At the r2SCAN+rVV10 level, the band of the Hf-O stretch of OH bonded to Hf (the 3rd highest in wavenumber of 3 such; 2 modes per cell) at the reacting site after the step O-HfCl(OH)2* + H2O → O-Hf(OH)3* + HCl (earlier: HfCl4 binds at O-H and loses Cl as HCl, then H2O replaces the grafted group's Cl with OH, releasing HCl (twice)) on hydroxylated α-cristobalite SiO2(101) (single silanols, 4.9 OH/nm²) (1.6 nm² supercell) (remark: the product may have lower forms; less sure, as it couples to atoms that were held) shows a share of the named motion in the band of 61 %.

According to r2SCAN+rVV10, the band of the bend of CH bonded to two C and Ru (mixed with the C-C stretch of CH bonded to two C and Ru; the highest in wavenumber of 5 such; 3 modes per cell) at the reacting site after the step RuCp2 → C10H9Ru* + H* (RuCp2 dissociates at a C-H bond of a ring) on Ru(0001)-(2×2)-O (hcp hollow, 1/4 ML) (1.0 nm² supercell) (remark: the product may have lower forms) has a share of the named motion in the band of 55 %.

According to r2SCAN+rVV10, the band of the rock of CH3 bonded to N (the highest in wavenumber of 3 such; 3 modes per cell) at the reacting site after the step HfCp(NMe2)3 → Hf(C5H5)(NMe2)2* + NMe2* on clean silicon (100) surface with p(2×2) dimer buckling (1.2 nm² supercell) (remark: the product may have lower forms) has a share of the named motion in the band of 71 %.

According to r2SCAN+rVV10, the band of the rock of NH2 bonded to Si (3 modes per cell) at the reacting site before the step N-H* + Si(nPr)Cl3 → N-Si(nPr)Cl2* + HCl on β-phase Si3N4 (0001) surface with areal densities of 6.0 NH2/nm² and 6.0 NH/nm² (1.5 nm² supercell) has a share of the named motion in the band of 79 %.

According to r2SCAN+rVV10, the band of the rock of CH3 bonded to C (mixed with the wag of CH2 bonded to C and Zn; the 2nd highest in wavenumber of 5 such; one mode per cell) at the reacting site after the step ZnEt2 → ZnEt* + Et* on pristine Mo(110) (1.1 nm² supercell) (remark: the product may have lower forms) has a share of the named motion in the band of 49 %.